When Au substituting for Cu (3-fold site) in Ba3Cu4Sb4 [P-1] (1 in 12) is calculated with hybrid DFT (HSE06) (remark: doubtful), the electronic density of states near the Fermi level (within about 0.4 eV) is 0.132 states/eV per atom. We ran r2SCAN+SOC on Br on the Se site in CuY₈Te₄Se₃ [R3̄m] (1 in 6) and found that its electronic density of states near the Fermi level (within about 0.4 eV) is 0.452 states/eV per atom. We ran DFT (r2SCAN) on a neutral vacant Al site in AlBaGe [P6̄m2] (24-atom cell) and found that its electronic density of states near the Fermi level (within about 0.4 eV) is 0.488 states/eV per atom. We ran DFT (r2SCAN) on Mn substituting for V (site 4 of 4) in HfV8Mo3 [P3m1] (1 in 24) and found that its electronic density of states near the Fermi level (within about 0.4 eV) is 0.742 states/eV per atom. When Mo on the Nb site in NbZr₃N₄ [R3̄m] (1 in 4) is calculated with r2SCAN+SOC, the electronic density of states near the Fermi level (within about 0.4 eV) is 0.344 states/eV per atom. We ran OFR2 on Np₂Se₅ [P4₂/nmc] and found that its electronic density of states near the Fermi level (within about 0.4 eV) is 0.992 states/eV per atom, its spin polarization near the Fermi level is 84.93 % and its largest single-site spin moment (m_max) is 3.326 μ_B. When a neutral Rh antisite on the Ge site in PtRhGe [F4̄3m] (24-atom cell) is calculated with DFT (r2SCAN), the electronic density of states near the Fermi level (within about 0.4 eV) is 0.532 states/eV per atom. We ran r2SCAN+SOC on CuAg₂Au₅ [C2/m] and found that its electronic density of states near the Fermi level (within about 0.4 eV) is 0.288 states/eV per atom. When a neutral Al vacancy (site 1 of 4) in Mo3Cu4Al4 [Cm] (33-atom cell) is calculated with hybrid DFT (HSE06), the electronic density of states near the Fermi level (within about 0.4 eV) is 0.374 states/eV per atom. We ran SCAN+rVV10 on Ru on the Fe site in FeIrCaGe₂ [I4̄m2] (1 in 5) and found that its electronic density of states near the Fermi level (within about 0.4 eV) is 0.506 states/eV per atom, its spin polarization near the Fermi level is -11.95 %, its M_tot per cell is 9.267 μ_B and its largest single-site spin moment (m_max) is 2.572 μ_B. We ran hybrid DFT (HSE06) on P on the As site in Cu₃AsS₂Se₂ [Fmm2] (1 in 4) and found that its electronic density of states near the Fermi level (within about 0.4 eV) is 0.041 states/eV per atom. We ran DFT-PBEsol on Fe₂CeP₂ [I4/mmm] and found that its electronic density of states near the Fermi level (within about 0.4 eV) is 1.436 states/eV per atom. We ran WC on La4Pt3Au [Pmm2] and found that its electronic density of states near the Fermi level (within about 0.4 eV) is 0.763 states/eV per atom. When P substituting for Se (site 2 of 2) in Y8CuSe7 [I4/mmm] (1 in 14) is calculated with hybrid DFT (HSE06), the electronic density of states near the Fermi level (within about 0.4 eV) is 0.375 states/eV per atom. We ran hybrid DFT (HSE06) on Mg on the Ag site in Cu₆AgIr [P4/mmm] (1 in 4) and found that its electronic density of states near the Fermi level (within about 0.4 eV) is 0.300 states/eV per atom. When AgMg₇Si₄ [Cm] (middle pair) is calculated with hybrid DFT (HSE06), the electronic density of states near the Fermi level (within about 0.4 eV) is 0.236 states/eV per atom. When Hg on the In site in In₃Rh₂La₃ [P31m] (1 in 9) is calculated with BEEF-vdW, the electronic density of states near the Fermi level (within about 0.4 eV) is 0.753 states/eV per atom. We ran DFT-PBEsol on Sc on the Ta site (site 2 of 3) in VNb₂Ta₃C₆ [P3m1] (1 in 12) and found that its electronic density of states near the Fermi level (within about 0.4 eV) is 0.366 states/eV per atom. When Al₂Cu₃Au [I4₁/amd] is calculated with r2SCAN+rVV10, the electronic density of states near the Fermi level (within about 0.4 eV) is 0.214 states/eV per atom. When AlZn₂Nb [P4/mmm] is calculated with DFT (r2SCAN), the electronic density of states near the Fermi level (within about 0.4 eV) is 0.226 states/eV per atom. When Mg₃SiS [Imma] is calculated with revTPSS, the electronic density of states near the Fermi level (within about 0.4 eV) is 0.153 states/eV per atom. We ran HSEsol on N on the O site (next to 2 Ru) in WRuO₅ [Pmma] (1 in 20) (remark: doubtful: the average over energy may be far from the value at the Fermi level itself, and can even change the other way) and found that its electronic density of states near the Fermi level (within about 0.4 eV) is 0.133 states/eV per atom. We ran DFT (r2SCAN) on Cu₂Au₇ [P6̄2m] (remark: doubtful) and found that its electronic density of states near the Fermi level (within about 0.4 eV) is 0.307 states/eV per atom. When LaCaBa₂Te₄ [P2/m] is calculated with DFT-PBEsol, the electronic density of states near the Fermi level (within about 0.4 eV) is 0.338 states/eV per atom, the G_VRH is 21.80 GPa, the Young's modulus (Voigt–Reuss–Hill average) is 55.51 GPa, the νH is 0.273, the longitudinal wave velocity of the polycrystalline aggregate is 3.555 km s⁻¹ and the transverse elastic wave velocity in the polycrystal is 1.987 km s⁻¹. When Ta₈B₁₅P [P6̄m2] is calculated with DFT-PBEsol, the electronic density of states near the Fermi level (within about 0.4 eV) is 0.354 states/eV per atom. When InZnRhZr [F4̄3m] is calculated with AM05, the electronic density of states near the Fermi level (within about 0.4 eV) is 0.429 states/eV per atom. When a neutral Nb vacancy in Ba3Nb2TiO9 [P-3m1] (30-atom cell) is calculated with DFT (r2SCAN), the electronic density of states near the Fermi level (within about 0.4 eV) is 0.478 states/eV per atom. We ran DFT (r2SCAN) on Fe on the Ru site (site 1 of 2) in Ru₂Ca₂O₇ [Imma] (1 in 8) and found that its electronic density of states near the Fermi level (within about 0.4 eV) is 0.216 states/eV per atom, its spin polarization near the Fermi level is 41.44 %, its M_tot per cell is 23.43 μ_B and its largest single-site spin moment (m_max) is 2.535 μ_B. When a neutral Sb interstitial in BaMoSbO6 [P312] (27-atom cell) is calculated with rVV10, the electronic density of states near the Fermi level (within about 0.4 eV) is 0.233 states/eV per atom. We ran AM05 on Sc4IrCu2Al [R-3m] and found that its electronic density of states near the Fermi level (within about 0.4 eV) is 0.636 states/eV per atom. When C on the N site in Ti₆N [P3̄1m] (1 in 4) is calculated with hybrid DFT (HSE06), the electronic density of states near the Fermi level (within about 0.4 eV) is 0.451 states/eV per atom. When a neutral vacant Sc site in Zr₂HfSc [P4/mmm] (32-atom cell) is calculated with DFT-PBEsol, the electronic density of states near the Fermi level (within about 0.4 eV) is 1.392 states/eV per atom.